Computed values

[r2SCAN+rVV10] bare NiSi(010) slab cut from the Pnma cell with b as its shortest edge, reaction HfCl4 → HfCl3* + Cl* at a full inhibitor layer of butanethiol (bound by BuSH → C4H9S* + H*; 4.4 per nm²), A = 1.13 nm² per cell (remark: not checked against measurements; other bonds change too; the slab has a lower form): reaction energy (from the separated reactants to the adsorbed products) = 0.19 eV
[r2SCAN+rVV10//rev-vdW-DF2] HCO* decomposition to CH* + O* on the Si termination of C49-TiSi2(021) in the a < c < b cell setting (remark: not checked against measurements): reaction energy (each species adsorbed separately) = -2.06 eV
[r2SCAN+rVV10//rev-vdW-DF2] reaction Ni(CH2CHCH2)(Cp)* + O* → Ni(cyclo[CCHCHCHCH])(CH2CHCH2)* + OH* on Ni(111) (remark: this method puts whole depositions too far uphill): reaction energy (each species adsorbed separately) = -1.81 eV
[r2SCAN+rVV10] clean Ru(0001) surface, reaction HfCp(NMe2)3 → Hf(C5H5)(NMe2)2* + NMe2* (HfCp(NMe2)3 = (cyclopentadienyl)tris(dimethylamido)hafnium) at a full inhibitor layer of ethanol (bound by EtOH → C2H5O* + ½ H2; 5.7 per nm²), A = 1.57 nm² per cell (remark: not checked against measurements; a product has no bond to the surface, and might desorb; includes a rearrangement of the surface; the inhibitors move aside, over an unknown barrier): reaction energy (from the separated reactants to the adsorbed products) = -0.85 eV
[r2SCAN+rVV10] clean (100) surface of TiN, reaction [C2H2N3]* + Ru(tmm)(CO)3 → [C2H2N3]Ru(tmm)(CO)2* + CO (Ru(tmm)(CO)3 = tricarbonyl(trimethylenemethane)ruthenium) at a full inhibitor layer of 1,2,4-triazole (bound by triazole → C2H2N3* + ½ H2; 5.6 per nm²), A = 1.78 nm² per cell (remark: not checked against measurements): reaction energy (from the separated reactants to the adsorbed products) = 0.17 eV, reaction energy (from the separated reactants to the separated products) = 0.44 eV
[HSE06-D3(BJ)//r2SCAN+rVV10] hydroxylated ZrO2(-111) in the monoclinic phase, with 4.5 bridging OH/nm², reaction [C4H10O3P]H* + Ru(EtCp)2 → [C4H10O3P]Ru(EtCp)* + EtCpH (Ru(EtCp)2 = bis(ethylcyclopentadienyl)ruthenium) at a full inhibitor layer of butylphosphonic acid (bound by BuPO3H2 + OH* → PC4H10O3* + H2O; 4.5 per nm²), less one molecule per cell,, A = 1.33 nm² per cell (remark: not checked against measurements; the reference layer relaxed to a lower form): reaction energy (from the separated reactants to the adsorbed products) = 1.24 eV, reaction energy (from the separated reactants to the separated products) = 2.16 eV
[rev-vdW-DF2 on r2SCAN+rVV10 geometries] amorphous As2Se3, reaction As-As + H2O → As-OH + H-As of one molecule with one As-As bond, at one 2.57 Å bond picked for a low transition state and for a low product, with the attacked As bonded to 2 Se and 1 As, and the leaving As to 2 Se and 1 As at angles of 97° and 98° to the bond (remark: the same calculation in r2SCAN+rVV10 missed its lab check on reaction energies; a learned potential made the glass): reaction energy (from the free gas and the empty glass, negative if favourable) = 0.38 eV
[rev-vdW-DF2//r2SCAN+rVV10] clean W(110) surface, reaction AlMe2(OiPr) → AlC4H10O* + CH3* (AlMe2(OiPr) = isopropoxodimethylaluminium) at a full inhibitor layer of (dimethylamino)trimethylsilane (bound by SiMe3(NMe2) → SiC5H14N* + ½ H2; 2.0 per nm²), A = 1.48 nm² per cell (remark: not checked against measurements; other bonds change too): reaction energy (from the separated reactants to the adsorbed products) = -1.31 eV
[ωB97M-V//r2SCAN+rVV10] non-crystalline HfO2 with 6.7 surface OH groups per square nanometer, reaction Hf(NEtMe)4 → HfC12H32N4(H)* (in which the surface's O-H bond parts, with what it took from the surface in brackets; Hf(NEtMe)4 = tetrakis(ethylmethylamido)hafnium) at a full inhibitor layer of acetylacetone (enol) (bound by Hacac + OH* → C5H7O2* + H2O; 3.3 per nm²), A = 1.19 nm² per cell (remark: not checked against measurements; a product has no bond to the surface, and might desorb; one patch of a glass that a learned potential made): reaction energy (from the separated reactants to the adsorbed products) = 0.28 eV
[rev-vdW-DF2//r2SCAN+rVV10] bare Cu(111), reaction Hf(NO3)4 → HfN4O12* (with its ring open) at a full inhibitor layer of butanethiol (bound by BuSH → C4H9S* + ½ H2; 6.1 per nm²), 1.48 nm² cell (remark: not checked against measurements; a product has no bond to the surface, and might desorb; a surface atom is drawn up, over an unknown barrier): reaction energy (from the separated reactants to the adsorbed products) = 0.54 eV
[HSE06-D3(BJ)//r2SCAN+rVV10] amorphous SiO2 with 4.1 OH per nm², reaction O-H* + Ru(EtCp)(dmpd) → O-Ru(dmpd)* + EtCpH (Ru(EtCp)(dmpd) = (2,4-dimethylpentadienyl)(ethylcyclopentadienyl)ruthenium), 1.45 nm² cell (remark: not checked against measurements; one patch of a glass that a learned potential made; the slab has a lower form): reaction energy (from the separated reactants to the adsorbed products) = -0.18 eV, reaction energy (from the separated reactants to the separated products) = 1.25 eV, desorption energy of the gaseous product = 1.42 eV
[rev-vdW-DF2] surface step SiI* + H* → HI* + Si* over Si-terminated TaSi2(10-12) (remark: not checked against measurements): reaction energy (each species adsorbed separately) = 1.37 eV
[r2SCAN+rVV10//rev-vdW-DF2] step NH3* + O* → NH2* + OH* on the Al-terminated γ-TiAl(110) surface (remark: not checked against measurements; the slab's lower magnetic state isn't used): reaction energy (each species adsorbed separately) = 0.69 eV
[optB88-vdW//r2SCAN+rVV10] Cu2O(100) with 5.6 bridging OH per nm² (a model of copper's native oxide), reaction Zr(NMe2)4 → Zr(NMe2)3* + NMe2* (with further changes of bonds; Zr(NMe2)4 = tetrakis(dimethylamido)zirconium), 1.43 nm² cell (remark: not checked against measurements; other bonds change too): reaction energy (from the separated reactants to the adsorbed products, with the surface annealed) = -1.94 eV
[r2SCAN+rVV10//rev-vdW-DF2] reaction Si2H6* + Br* → SiH3SiH2* + HBr* on Si-terminated ZrSi2(021) (axes c < a < b) (remark: not checked against measurements; a pose with a barely broken bond is lower): reaction energy (each species adsorbed separately) = 0.69 eV
[RPBE//rev-vdW-DF2] SiCl3CH2CHCH2* → SiCl2CH2CHCH2* + Cl* step on the Ni-terminated δ-Ni2Si(100) slab (axes b < a < c) (remark: not checked against measurements): reaction energy (each species adsorbed separately) = -0.92 eV
[ωB97M-V//r2SCAN+rVV10] AlN(0001) with three NH2 and one NH3 per four surface Al atoms, reaction N-H* + Ru(tmm)(CO)3 → N-Ru(CO)3(tmm·H)* (with one of the surface's NH2 pulled off it and onto the Ru in the product's settled form, so that the unit has no bond to the surface; Ru(tmm)(CO)3 = tricarbonyl(trimethylenemethane)ruthenium), A = 1.00 nm² per cell (remark: not checked against measurements; a product has no bond to the surface, and might desorb; other bonds change too; the polar slab has an unscreened field): reaction energy (from the separated reactants to the adsorbed products, with the surface annealed) = 1.45 eV
[RPBE//rev-vdW-DF2] CH3CH2CHC* → CH3CHCHC* + H* on Co(0001) (remark: not checked against measurements): reaction energy (each species adsorbed separately) = 0.36 eV
[ωB97M-V//r2SCAN+rVV10 with a CCSD(T) cluster correction] otherwise hydrogen-covered silicon (001)-(2×1) surface with a germanium top layer, reaction Cl* + H* → HCl(g) (recombinative desorption; both atoms leave one Ge atom) with both atoms from the first of two neighbouring top atoms that aren't dimerised (GeH-Cl and GeH-H), A = 2.36 nm² per surface cell (remark: not checked against measurements): reaction energy (to the separated products) = 1.59 eV, reaction energy (to the adsorbed products, before desorption) = 1.44 eV, desorption energy of the gaseous product = 0.15 eV
[optB88-vdW//rev-vdW-DF2] chlorine abstraction from adsorbed Al(N(CH3)2)2Cl by the aluminum/scandium-terminated (111) face of Al3Sc to leave Al(N(CH3)2)2 and Cl on the surface (remark: this method puts whole depositions too far uphill): reaction energy (each species adsorbed separately) = 0.11 eV
[r2SCAN+rVV10//rev-vdW-DF2] the reaction Ir(CH2CHCCH2)* → Ir* + CH2CHCCH2* on Ir(211) (remark: this method puts whole depositions too far uphill): reaction energy (each species adsorbed separately) = 0.06 eV
[rev-vdW-DF2 on r2SCAN+rVV10 geometries] hydrogenated amorphous silicon carbonitride (a-SiCN:H, 39 at.% H, Si36N22C28H54 cell), reaction Si-H + H2S → Si-SH + H2 of one molecule with one Si-H bond, mean of representative bonds, n = 3 (remark: the same calculation in r2SCAN+rVV10 missed its lab check on reaction energies; the glass is a bond-switching model): reaction energy (from the free gas and the empty glass, with the by-product removed to the gas, negative if favourable) = -0.36 eV
[optB88-vdW//rev-vdW-DF2] the reaction CCO* → CO* + C* on Mo(111) (remark: not checked against measurements): reaction energy (each species adsorbed separately) = 0.54 eV
[rev-vdW-DF2] the reaction Ni(acac)* → Ni(CH3C(O)CC(CH3)O)* + H* on Al/Ni-terminated NiAl(110), acac: acetylacetonate (remark: this method puts whole depositions too far uphill): reaction energy (each species adsorbed separately) = -0.02 eV